Computed values

PBEsol (partly with r²SCAN force constants) + T-matrix and Boltzmann transport gives Au incorporated on the Ga sublattice (Au_{Ga}) in β-gallium(III) oxide (octahedral Ga site, charge +2, no free-carrier scattering, averaged over directions) (remark: the same calculation in r2SCAN missed its lab check on dopants that give free carriers; the defect's scattering is probably a little low) a critical defect concentration for a 10% drop in κ_L at room temperature of 5.7e+19 cm^-3 and a critical defect concentration for a 50% drop in κ_L at room temperature of 8.1e+20 cm^-3.

HSE06 (partly with r²SCAN force constants) + T-matrix and Boltzmann transport gives K on In's site in bixbyite In2O3 in Ia-3 (S6-symmetric In site, charge -2, no free-carrier scattering) (remark: the same calculation in r2SCAN missed its lab check on dopants that give free carriers; the defect's scattering is probably a little low) a critical defect concentration for a 10% drop in κ_L at room temperature of 9.3e+19 cm^-3.

HSE06 (partly with r²SCAN force constants) + T-matrix and Boltzmann transport predicts that a Cl interstitial defect (Cl_{i}) in diamond (carbon) (charge -1, no free-carrier scattering) (remark: the same calculation in r2SCAN missed its lab check on dopants that give free carriers; from a small supercell, whose images affect the defect strongly) has a critical defect concentration for a 10% drop in κ_L at room temperature of 1.5e+18 cm^-3 and a critical defect concentration for a 50% drop in κ_L at room temperature of 2e+19 cm^-3.

PBEsol (partly with r²SCAN force constants) + T-matrix and Boltzmann transport predicts that Sc on C's site in 4H-SiC in P63mc (4H polytype, hexagonal (h) C site, charge +1, Sc relaxed off the site, like an interstitial beside a vacancy, no free-carrier scattering, averaged over directions) (remark: the same calculation in r2SCAN missed its lab check on dopants that give free carriers; the defect's scattering is probably a little low; from a small supercell, whose images affect the defect strongly) has a critical defect concentration for a 10% drop in κ_L at room temperature of 2.9e+18 cm^-3 and a critical defect concentration for a 50% drop in κ_L at room temperature of 4.7e+19 cm^-3.